Simulation summary

Crystal; Symmetry; Theory; Electron density-of-states effective mass [m0]; Electron effective density of states (Nc) at 300 K [cm⁻³]; Energy separation between the two lowest conduction bands [eV]; Hole effective mass mh* [m0]; Valence band DOS mass [m0]; VB effective density of states at 300 K [cm⁻³]
InCd2LiS4; Cm, #8; DFT-r2SCAN; 0.24; 2.9e+18; 1.07; 1.1; 1.4; 4.3e+19